First-principles data

Calculations on trisilylamine adsorbed on fluorinated bixbyite Y2O3(111), with 3.1 bridging F per nm² (molecular adsorption, coverage 0.52 nm⁻²) with r2SCAN+rVV10 yield a Q_Bader(adsorbate), net of 0.02 e and an adsorbate-induced shift of the vacuum level of 0.25 eV.
With rev-vdW-DF2, we obtain for OH adsorbed on Al/Cu-terminated η2-CuAl(001) (axes b < c < a) an adsorbate net charge from Bader charge analysis of -0.93 e, a ΔWF on adsorption, 1.23 nm² per adsorbate of -0.15 eV and a top harmonic vibrational frequency of the adsorbed species of 3598 cm-1.
Calculations on AlI3 on Al/Ni-terminated NiAl(110) with 1.2 iPr-amd nm⁻² preadsorbed (1.64 nm² cell, iPr-amd: N,N'-diisopropylacetamidinate) with rev-vdW-DF2 (remark: a bond is so stretched that an adsorbate may be little more than its pieces; an adsorbed state may be short-lived; it may split as it lands) yield an adsorbate net charge from Bader charge analysis of -0.16 e, a work function change upon adsorption, ΔΦ of 0.49 eV and a top harmonic vibrational frequency of the adsorbed species of 333 cm-1.
Calculations on the CNH2 adsorbate on the Al/Ru-terminated RuAl(110) facet with rev-vdW-DF2 yield an adsorbate net charge from Bader charge analysis of -0.40 e, a ΔWF on adsorption, 1.01 nm² per adsorbate of -0.74 eV and a top harmonic vibrational frequency of the adsorbed species of 3510 cm-1.
Calculations on COOH on Me-amd-precovered Rh(111) (2.5 Me-amd/nm²) (1.57 nm² cell, Me-amd: N,N'-dimethylacetamidinate) with rev-vdW-DF2 yield an adsorbate net charge from Bader charge analysis of -0.35 e, a work function change upon adsorption, ΔΦ of 0.14 eV and a top harmonic vibrational frequency of the adsorbed species of 3089 cm-1.
Calculations on CH3C on Ir(100) with rev-vdW-DF2 yield an adsorbate net charge from Bader charge analysis of -0.32 e, a ΔWF on adsorption, 1.19 nm² per adsorbate of -0.37 eV and a top harmonic vibrational frequency of the adsorbed species of 2989 cm-1.
Calculations on MoBr2 adsorbed on the Si-terminated Mo3Si(110) surface precovered with 17.7 Si atoms/nm² (surface cell area 1.35 nm²) with rev-vdW-DF2 (remark: the surface itself rearranges; the search may have missed a lower arrangement of the layer) yield an adsorbate net charge from Bader charge analysis of -0.54 e, a work function change upon adsorption, ΔΦ of 0.33 eV and a top harmonic vibrational frequency of the adsorbed species of 254 cm-1.
Calculations on CHOH adsorbed on Mo(110) precovered with 3.6 PF3 per nm² (1.12 nm² cell) with rev-vdW-DF2 yield an adsorbate net charge from Bader charge analysis of -0.73 e, a work function change upon adsorption, ΔΦ of -0.11 eV and a top harmonic vibrational frequency of the adsorbed species of 3474 cm-1.
Calculations on Ru(PhEt)(chd) adsorbed on Ru(10-15) precovered with 1.2 PhEt per nm² (1.69 nm² cell, PhEt: ethylbenzene, chd: 1,3-cyclohexadiene) with rev-vdW-DF2 (remark: an adsorbate's ring lies on the surface, and has nearly left its metal) yield an adsorbate net charge from Bader charge analysis of -0.88 e, a work function change upon adsorption, ΔΦ of -0.38 eV and a top harmonic vibrational frequency of the adsorbed species of 3100 cm-1.
Calculations on HCl adsorbed on Si-terminated IrSi(011) (axes b < a < c) precovered with 5.1 OH per nm² (surface cell area 1.57 nm²) with rev-vdW-DF2 yield an adsorbate net charge from Bader charge analysis of -0.03 e, a work function change upon adsorption, ΔΦ of 0.27 eV and a top harmonic vibrational frequency of the adsorbed species of 2128 cm-1.
With rev-vdW-DF2, we obtain for NH2 on Al/Co-terminated CoAl(110) with 3.3 preadsorbed I atoms/nm² (surface cell area 0.91 nm²) an adsorbate net charge from Bader charge analysis of -0.66 e, a work function change upon adsorption, ΔΦ of -0.27 eV and a top harmonic vibrational frequency of the adsorbed species of 3399 cm-1.
With rev-vdW-DF2, we obtain for NiCl2 adsorbed on Ni-terminated δ-Ni2Si(100) (axes b < a < c) precovered with 3.8 N(CH3)2 per nm² (1.05 nm² cell) (remark: the surface itself rearranges; the layer rearranges into a higher form than its reference, and a lower one may exist) an adsorbate net charge from Bader charge analysis of -0.94 e, a work function change upon adsorption, ΔΦ of 0.28 eV and a top harmonic vibrational frequency of the adsorbed species of 254 cm-1.